Formula; Space group; Case; Functional; Remark; CBM effective mass [m₀]
Pb2F2ClBr; P4mm; uniaxial strain ∥ [100]: +3%; DFT (PBEsol); -; 0.44
ordered Zr0.25Ti0.75O2; P2; uniaxial strain ∥ [001]: -0.8%; r2SCAN meta-GGA; doubtful; 4.06
ordered Ga0.8Al0.2P; I-4m2; -; DFT (PBEsol); doubtful; 0.36
ordered MgS0.25Se0.25Te0.5; P3m1; -; DFT (PBEsol); -; 0.21
ordered In0.2Ga0.4Al0.4P; R3m; -; DFT (PBE); -; 0.12
As2SeTe2; R-3m; -; PBE+D3(BJ); doubtful: the gap is so narrow that the bands may be inverted; 0.06
ordered In0.75Ga0.25AlO3; R3; at p = 20 GPa; DFT (PBEsol); -; 0.34
ordered ZnS0.875Se0.125; P3m1; -; DFT (PBEsol); -; 0.16